crystal  symmetry  system  functional  result  lab value
CuF5Ni  P-1, No. 2  -  r2SCAN+U  ρ_calc 4.74 g/cc  -
B3CsO5  Cc, No. 9  start: r²SCAN  GW (G0W0@r2SCAN)  calculated band-gap energy 8.5 eV  B3CsO5 (P212121): optical gap 7.42 eV (absorption edge)